Compound; Functional; Remark; Reaction enthalpy at 298 K [eV]
Ni(CH₂CHCH₂)₂ (g) + 6 O₂ (g) = Ni (s) + 6 CO₂ (g) + 5 H₂ (g); ωB97M(2) with measured sublimation enthalpies; the same calculation in ωB97M-V missed its lab check; -24.89